| Formula | Space group | Functional | Result |
|---|---|---|---|
| monoclinic Mg₃Ag₄Ga₂ | C2/m | r2SCAN | Ag 4d orbital occupancy per atom 9.8; band center ε_4d − EF of occupied Ag states -5.54 eV; Ga 4s orbital occupancy per atom 1.3; band center ε_4s − EF of occupied Ga states -6.81 eV; Ga 4p orbital occupancy per atom 2.9; band center ε_4p − EF of occupied Ga states -3.37 eV |
| tetragonal BaIr₂Al₂ | P4/nmm | r2SCAN | mean Bader charge on barium atoms 1.24 e; mean Bader charge on iridium atoms -2.46 e; mean Bader charge on aluminum atoms 1.84 e |
| orthorhombic Ca₄BiS₂ | Cmcm | r2SCAN+rVV10 | density of states effective mass for electrons 0.59 m₀; effective density of states in the conduction band at room temperature 1.1e+19 cm⁻³; CB1–CB2 separation within the CBM spin channel 0.13 eV; hole effective mass 1.6 m₀; hole DOS mass mdh 2.5 m₀; valence band effective density of states Nv at room temperature 1e+20 cm⁻³ |
| orthorhombic Au₁₄SnSb | Amm2 | r2SCAN | resistivity–mean free path product along the worst axis 13.3 ×10⁻¹⁶ Ω m² |
| tetragonal CoNi₁₂Sb₃ | P4/mmm | r2SCAN | shortest Co–Ni bond length 2.46 Å; shortest Ni–Ni distance 2.46 Å; shortest Ni–Sb bond length 2.58 Å |
| orthorhombic LiSr₂Si₃ | Fddd | r2SCAN | computed band gap Eg 0.00 eV |
| orthorhombic C₁₂H₁₀Br₂CdN₄S₄ | P2₁2₁2 | r2SCAN+rVV10 | volume 13.4 Å³/atom |
| tetragonal Sc₂RhGe₂ | P4/mbm | r2SCAN | bulk modulus B0 128 GPa |